DFT results

Crystal, System, Functional, Remark, Result
S-for-Si substitution at the (114)[11̄0] symmetric tilt grain boundary in MoSi₂ with the C11b structure, "substitutional at the most compressed Si site, one solute per 0.81 nm²", r2SCAN, not checked against measurements, segregation energy from a substitutional site in bulk MoSi2 (negative if bound) -0.29 eV
S substituting for Mo at the coincidence interface of tetragonal MoSi2(110) with N-terminated TiN(111), "one solute atom per 0.71 nm², matched at 4:9 surface cells, rotated by 0.1°, TiN strained by 0.9% and 0.6%", PBEsol, "not checked against measurements; an idealized interface, with no sites tried inside the TiN; the solute relaxes over 1 Å off that site", segregation energy from a substitutional site in bulk MoSi2 (negative if bound) (most stable site) -4.38 eV
Mo substituting for Si at the coincidence interface of tetragonal MoSi2(110) with β-Si3N4(0001), "substituting for Si 0.4 Å from the interface plane, one antisite atom per 0.53 nm², matched at 3:1 surface cells, rotated by 29.9°, Si₃N₄ strained by 3.1% and 2.8%", r2SCAN, "not checked against measurements; an idealized interface, with no sites tried inside the Si3N4", segregation energy from a substitutional site in bulk MoSi2 (negative if bound) -2.60 eV